Computed values

Compound, Symmetry, Method, Remark, Formation energy [eV atom⁻¹], expt.
Ge2SSeTe2, Cm, rVV10, -, -0.08, -
AuTiZn2, F-43m, vdW-DF, -, -0.27, -
gallium tantalate (GaTaO4), Cmmm, rSCAN, -, -2.70, -
ordered Ba0.375Sr0.625Sn2, Pm, AM05, doubtful: it includes the strain energy of another functional's geometry, -0.51, -
CdMgO5Zn3, Imm2, DFT-r2SCAN, -, -1.76, -
BrClV, P3m1, RPA@r2SCAN, not the ground state, -1.38, -
magnesium silicon nitride (MgSiN2), Cm, vdW-DF2, -, -1.11, -
HfGe, Cmcm, MS2, -, -0.72, -
Cd4STe4Zn, R3m, DFT-HSE06, doubtful: it includes the strain energy of another functional's geometry, -0.61, -
Au4SnZn3, Im-3m, DFT-r2SCAN, -, -0.05, -
Al3Bi4Ga2P, R3m, DFT-HSE06, -, -0.09, -
BiOSe, I4/mmm, r2SCAN+D4, -, -0.87, -
Al2As5B2Ga, R3m, DFT-HSE06, -, -0.15, -
lithium hydrogen sulfide (LiHS), Ama2, DFT (LDA), -, -0.89, LiHS (phase not stated): formation enthalpy = -254.4 kJ/mol
Si4Ti3, I4/mmm, DFT-HSE06, -, -0.36, -
AcAlTe2, P2_1/m, DFT (LDA), -, -1.03, -